{"formula": "UO2", "sg": "Fm-3m", "xc": "revPBE", "U spin magnetic moment ms [μB]": 1.69, "experiment": "ordered moment 1.78 μB (fluorite, single crystal, for U, 5 K, neutron diffraction)"}